| formula | case | method | remark | thermochemical threshold energy at 0 K [eV] |
|---|---|---|---|---|
| gas-phase ion-pair formation e⁻ + WF5(NHMe) → WF4(NHMe)⁺ + F⁻ + e⁻ | - | PBE0-D3(BJ)//ωB97X-D3(BJ) | not checked against measurements | 9.28 |
| gas-phase dipolar dissociation e⁻ + BF₃(OH₂) → BF₃⁻ + H₂O⁺ + e⁻ | - | r2SCAN-D4//ωB97X-D3(BJ) | not checked against measurements | 13.10 |
| gas-phase dissociative ionization e⁻ + NEt → CH3CHN⁺ (rearranged) + H + 2 e⁻ | parent molecule: ethylnitrene | CCSD(T)//ωB97X-D3(BJ) | not checked against measurements | 7.72 |
| gas-phase dissociative electron attachment e⁻ + isoprene → CH3CCH2 + C2H3⁻ | parent molecule: 2-methyl-1,3-butadiene | B2GP-PLYP-D3(BJ)//ωB97X-D3(BJ) | not checked against measurements | 4.17 |
| the gas-phase dissociative ionization e⁻ + TiF2 → TiF + F⁺ + 2 e⁻ | - | B2GP-PLYP-D3(BJ)//ωB97X-D3(BJ) | not checked against measurements | 23.82 |
| the gas-phase dissociative electron attachment e⁻ + SiF(SH) → Si(SH) + F⁻ | - | CCSD(T)//ωB97X-D3(BJ) | not checked against measurements | 2.78 |
| the gas-phase dissociative ionization e⁻ + CF3COMe → CH3C(O)CF2⁺ + F + 2 e⁻ | parent molecule: 1,1,1-trifluoroacetone | CCSD(T)//ωB97X-D3(BJ) | - | 13.69 |
| gas-phase dissociative electron attachment e⁻ + SiH3(iPr) → SiH3⁻ + iPr | - | CCSD(T)//ωB97X-D3(BJ) | not checked against measurements | 2.06 |